MgPbSeTe in R3m, (11-20) facet, d_slab = 6.4 Å | DFT (LDA) | electron affinity (EA) 4.21 eV
KLiAu2S2 in Amm2, (010) surface, 8.8 Å film | HSE06@PBE (remark: doubtful: the cells may differ in a second way, such as a distortion that only some of them made, so their differences needn't come from the stated change) | electron affinity (EA) 2.41 eV
Ag3AuS2 in R32, (0001) facet, d_slab = 8.2 Å | DFT (LDA) | electron affinity (EA) 5.21 eV
Sc2AlInN4 in Cm, (0 1 0) facet, d_slab = 6.3 Å | r2SCAN+D3(BJ)-ATM | electron affinity (EA) 3.00 eV
Bi2InSbTe6 in Cm, 2D slab, 1-layer slab | r2SCAN+D3(BJ) (remark: doubtful) | electron affinity (EA) 4.51 eV
ZnTe in F-43m, (1 1 0) facet, d_slab = 17.5 Å | DFT-PBEsol | electron affinity (EA) 3.64 eV [expt.: ZnTe (F-43m): electron affinity 3.5 eV (300 K)]
In2GaAs3 in Cc, (010) surface, 12.6 Å film | DFT-PBEsol | electron affinity (EA) 4.23 eV
3R-MoSe2 in R3m, sheet, 1 layer | HSE06@PBE | electron affinity (EA) 3.35 eV
GeSiO4 in Cmmm, (1 0 0) facet, d_slab = 15.3 Å | PW91 | electron affinity (EA) 5.51 eV
GeSn2S3Se3 in Cm, sheet, 2 layers | rev-vdW-DF2 (remark: doubtful) | electron affinity (EA) 5.56 eV
MgZnO2 in C2/m, (0 1 0) facet, d_slab = 4.5 Å | vdW-DF-cx | electron affinity (EA) 3.81 eV
KMgBi, (100) film, about 7 Å thick (on the ordered crystal's own axes) | DFT-r2SCAN | electron affinity (EA) 3.01 eV
Bi5SbSe9, 2D slab | DFT-HSE06 | electron affinity (EA) 4.95 eV
InGaSe2 in R3m, 2D slab, 4-layer slab | HSE06@PBE (remark: doubtful) | electron affinity (EA) 4.66 eV
alpha-PtO2 in P-3m1, 2D slab, 4-layer slab | HSE06@PBE | electron affinity (EA) 5.11 eV
Y2Si3N4O3 in P-421m, (100) surface, 3.8 Å film | WC | electron affinity (EA) 2.25 eV